Computed values

## CrSeI (space group P2_1/m, no. 11), substitutional S impurity at the Se site (S_Se), 1 in 8
PBEsol+DMFT results
largest lasting moment of a d shell in the paramagnet: 3.295 μB
largest instantaneous moment of a d shell: 3.494 μB

## magnesium hafnium nitride (MgHfN2) (space group R-3m, no. 166), (10-10) slab, 4.6 Å film
r2SCAN results
remark: doubtful: it includes the strain energy of another functional's geometry
surface energy: 3.4 J/m²

## cadmium zinc telluride (Cd2ZnTe3) (space group C2, no. 5), (100) slab, 6.7 Å film
HSE06 results
electron affinity: 3.4 eV

## In3Al2P3Sb2 (space group Cm, no. 8)
PBEsol results
energy of formation: -0.2 eV per atom

## cobalt phosphoselenide (space group Pbca, no. 61), (001) slab, 5.5 Å film
r2SCAN+rVV10 results
remark: doubtful: it includes the strain energy of another functional's geometry
surface energy: 0.9 J/m²

## Rh2O3(II)-type Fe2O3 (space group Pbcn), Ni substituting for Fe, 1 in 16
r2SCANh results
remark: doubtful: the run may have ended in a false, metastable or unconverged electronic or spin state
calculated widest gap near the Fermi level: 1.198 eV
calculated gap between filled and empty levels: 1.198 eV
net spin moment of the cell: 52 μB
largest spin moment on one atom: 4.105 μB
expt.: undoped Fe2O3 (α, R-3c): band gap = 2.2 eV (pure)

## Nb5WCN5 (space group Cm), neutral N vacancy (site 2 of 5), 36-atom cell
r2SCAN results
density of states within about 0.4 eV of the Fermi level: 0.240 states/eV per atom

## calcium beryllium nitride (Ca2BeN2) (space group I4/mmm, no. 139), (100) slab, 5.3 Å film
r2SCAN results
surface energy: 1.7 J/m²

## intermetallic ScZrZn3, slab cut parallel to the (010) plane, about 13 Å thick (on the ordered crystal's own axes), with Mg for the outermost Sc
PBEsol+SOC results
work function: 3.7 eV

## barium indium vanadium fluoride (BaInVF6) (space group P3m1, no. 156), neutral Cu at an interstitial site (Cu_i), 27-atom cell, from the pure elements
r2SCAN results
defect formation energy: 2.2 eV

## niobium iridium silicide (Nb2IrSi2) (space group P4/mbm, no. 127)
optB88-vdW results
remark: doubtful: it includes the strain energy of another functional's geometry
energy of formation: -0.5 eV per atom

## intermetallic Ta6W5Al (space group Immm, no. 71), (001) slab, 13.6 Å film
HSE06 results
work function: 5.1 eV

## disilicon carbide (space group Cm, no. 8)
HISS results
density of states within about 0.4 eV of the Fermi level: 0.085 states/eV per atom

## HfTiGe2O8 (space group P2, no. 3), substitutional Si impurity at the Ge site (Si_Ge) (site 1 of 2), 1 in 8
HSE12+SOC results
calculated widest gap near the Fermi level: 4.912 eV
calculated gap between filled and empty levels: 4.912 eV

## La5PdCu2 (space group Fmmm), neutral Pd vacancy, 32-atom cell
r2SCAN results
density of states within about 0.4 eV of the Fermi level: 1.194 states/eV per atom

## FePd2Al4 (space group R-3m)
PBEsol results
volume: 14 Å³ per atom

## LiScC2O6 (space group R-3, no. 148), neutral native C interstitial (C_i), 30-atom cell, from the pure elements
r2SCAN results
defect formation energy: 4.6 eV

## copper bismuth oxide (CuBiO2) (space group Immm, no. 71), substitutional S impurity at the O site (S_O), 1 in 16
PBEsol+D3(BJ) results
calculated widest gap near the Fermi level: 0.931 eV
calculated gap between filled and empty levels: 0.931 eV

## intermetallic Pt4NiAg (space group P4/mmm, no. 123), (101) slab, 10.7 Å film
HSE06 results
remark: doubtful: it includes the strain energy of another functional's geometry
surface energy: 1.5 J/m²

## intermetallic Mg3Au2Zn2 (space group Cmmm, no. 65), (110) slab, 11.9 Å film
r2SCAN+SOC results
work function: 4.4 eV

## intermetallic MoPt4 (space group I4/m, no. 87), (100) slab, 9.3 Å film
PBEsol results
surface energy: 2.9 J/m²

## intermetallic SrPdNiAl5 (space group Imm2, no. 44), (100) slab, 10.1 Å film
r2SCAN results
surface energy: 1.4 J/m²

## YScVAsO8 (space group I-4m2, no. 119)
PBEsol results
calculated band gap: 3.4 eV

## intermetallic Mn2PdAu3 (space group Cmmm, no. 65), neutral Au-on-Pd antisite (Au_Pd), 36-atom cell, from the pure elements
PBEsol results
defect formation energy: 0.5 eV

## intermetallic BaFe2Al9 (space group P6/mmm, no. 191), neutral Al vacancy defect (Vac_Al) (10-fold site), 24-atom cell
r2SCAN results
density of states within about 0.4 eV of the Fermi level: 0.511 states/eV per atom

## manganese antimonide (Mn3Sb2) (space group R-3m, no. 166), (10-11) slab, 9.0 Å film
PBEsol results
mean distance to the nearest neighbour: 2.530 Å
distance between the film's outermost nuclei: 8.177 Å
shortest distance between two atoms: 2.433 Å

## ordered LaGa0.8Al0.2 (space group P4/mmm, no. 123), (101) slab, 7.3 Å film
PBEsol results
density of states within about 0.2 eV of the Fermi level: 0.939 states/eV per atom

## delta-tungsten mononitride (space group P-6m2, no. 187)
r2SCAN results
density of states within about 0.4 eV of the Fermi level: 0.519 states/eV per atom

## Sc8Bi3AsTe4 (space group R-3m, no. 166), substitutional S impurity at the Te site (S_Te) (site 1 of 2), 1 in 8
r2SCAN results
lattice constant a: 8.288 Å
lattice constant c: 20.25 Å
mean distance from the doped site to its 6 nearest neighbours: 2.919 Å
change in volume per atom: -1.751 %

## intermetallic Ti2MoAl5 (space group P4/mmm, no. 123), substitutional Zr impurity at the Ti site (Zr_Ti) (site 2 of 2), 1 in 8
HSE06 results
substitution energy: 0.3 eV

## ordered Mg2In2.5Ga0.5, slab cut parallel to the (001) plane, about 14 Å thick (on the ordered crystal's own axes), with Al for the outermost In
LDA results
work function: 4.0 eV

## intermetallic Rh2NiAl4 (space group R-3m, no. 166), (0001) slab, 20.0 Å film
HISS results
remark: doubtful: it includes the strain energy of another functional's geometry
surface energy: 1.7 J/m²